DFT results

Compound  Symmetry  Case  Functional  Theoretical band-gap energy [eV]
orthorhombic Co₂Ir₃Al₄  No. 47  parallel spin alignment  DFT-PBEsol  0.00
monoclinic Ag₂HgSiSe₃Te  No. 8  -0.75% isotropic strain within the (010) plane  HSE12s  0.89